Simulation summary

Task: estimate the DFT-PBEsol result for C2MoV (space group R3m) (keeping the TiMoC2 lattice).
Answer: basal-plane resistivity due to electron-phonon scattering at room temperature 31.92 micro-ohm cm, phonon-induced electrical resistivity in the c direction at room temperature 20.86 micro-ohm cm, electron-phonon coupling constant λ 0.505 and electron mean free path (EMFP) at room temperature 4.210 nm

Q: What does DFT-PBEsol give for MgRu2Sc3 (space group P4/mmm)?
A: The basal-plane resistivity due to electron-phonon scattering at room temperature is 13.54 micro-ohm cm, the phonon-induced electrical resistivity in the c direction at room temperature is 10.73 micro-ohm cm, the electron-phonon coupling constant λ is 0.241 and the electron mean free path (EMFP) at room temperature is 10.43 nm.

Task: estimate the DFT-r2SCAN result for B2MoTi2 (space group P4/mbm).
Answer: basal-plane resistivity due to electron-phonon scattering at room temperature 19.97 micro-ohm cm, phonon-induced electrical resistivity in the c direction at room temperature 7.980 micro-ohm cm, electron-phonon coupling constant λ 0.365 and electron mean free path (EMFP) at room temperature 8.103 nm

Task: estimate the DFT-r2SCAN result for SrAgGa3 (space group I4mm).
Answer: basal-plane resistivity due to electron-phonon scattering at room temperature 14.35 micro-ohm cm, phonon-induced electrical resistivity in the c direction at room temperature 21.20 micro-ohm cm, electron-phonon coupling constant λ 0.505 and electron mean free path (EMFP) at room temperature 8.409 nm